Computed values

Bi5Nb2O12 (C2/m), (10-1) surface, ending in O over O and Bi by r²SCAN → outer atoms move out from slab middle (O) -0.05 Å
F5 O1 Sn2 (C2/m), (11-1) facet, F termination above F, F, Sn and F and, on the other side, F termination above SnO by r²SCAN → mean surface energy 0.52 J/m², mean tensile surface stress averaged over directions 0.3 N/m
C6H8Ag2N4O6S (P-1), (1-11) facet, Ag (out of AgC2HSO) termination above HN (out of HNO), O, CN, O (out of HNO), C2HSO (out of AgC2HSO) and 2 H by r2SCAN+rVV10 → surface energy 0.4 J/m²
strontium phosphide Sr3P4 (Fdd2), missing Sr atom (VSr), site 16b at 0.0 0.17 0.5, in the growth that favours it most by r2SCAN+rVV10 with HSE06 band edges → formation energy with Fermi level in mid gap 2.12 eV